Calculated properties

PBEsol predicts that tetragonal Co2MoTi3 (P4/mmm) has a V/N of 13.5 A^3/atom.
HSE06 predicts that monoclinic CdSe4TeZn4 (Cm) has a V/N of 25.4 A^3/atom.
r2SCAN gives monoclinic CdHgSeTe3Zn2 (Cm) a formation energy per atom of -0.50 eV/atom.
r2SCAN gives orthorhombic Au3Cu (Pmm2) a density of electronic states g(E) within roughly 0.2 eV on either side of the Fermi level of 0.301 states/eV per atom, a mean carrier speed at the Fermi energy of 11.52 10⁵ m/s, a polarization-averaged intraband plasma energy of 8.456 eV and a direction-averaged ρλ of 8.593 10⁻¹⁶ Ω m².
PBEsol predicts that TiNi2P2 (P-3m1) has a lowest ω_opt(Γ) (< 0 if imaginary) of 154.6 cm⁻¹, a phonon-limited basal-plane resistivity at 300 K of 22.88 μΩ·cm, a ρ_c (phonon-limited, 300 K) of 18.64 μΩ·cm, a λ_e-ph of 0.500 and an electronic mean free path ℓ at 300 K of 3.888 nm.
PET-OMAD-S (machine-learned potential) predicts that trigonal LaLiSe2 (P-3m1) has a shear modulus (VRH average) of 10.11 GPa, a polycrystalline Young's modulus (Hill) of 27.23 GPa, an elastic modulus C11 of 57.24 GPa, an elastic modulus C12 of 29.12 GPa, an elastic modulus C13 of 9.14 GPa and an elastic modulus C33 of 58.53 GPa.
PBEsol gives monoclinic Cs2F4InRb (P2/m) (remark: doubtful) a directionally averaged hole effective mass (harmonic mean) of 1.516 m_0.
HSE06 predicts that monoclinic Ag2Ga2GeO6 (C2/m) has a V/N of 12.7 A^3/atom.
r2SCAN gives tetragonal Ag3LiPd2Y6 (I4mm) a lowest ω_opt(Γ) (< 0 if imaginary) of 42.00 cm⁻¹.
DD-r2SCANH predicts that tetragonal Br3CaCs (P4/mbm) has a calculated VBM–CBM gap of 7.41 eV.
PBEsol on HSE06 bands+SOC gives 3R-MoTe2 (R3m) (under 1.5 GPa) (remark: doubtful) a directionally averaged electron mobility at 300 K of 141.8 cm²/(V s), a mobility of electrons within the basal plane at T = 300 K of 124.6 cm²/(V s), a c-axis component of the electron mobility tensor at 300 K of 176.3 cm²/(V s) and a hole mobility parallel to c at T = 300 K of 28.65 cm²/(V s).
PBEsol predicts that rhombohedral CCuV2 (R3m) has a density of electronic states g(E) within roughly 0.2 eV on either side of the Fermi level of 0.903 states/eV per atom, a mean carrier speed at the Fermi energy of 2.372 10⁵ m/s, a shear modulus (VRH average) of 58.88 GPa, a polycrystalline Young's modulus (Hill) of 159.8 GPa, an elastic modulus C11 of 300.1 GPa and an elastic modulus C12 of 141.4 GPa.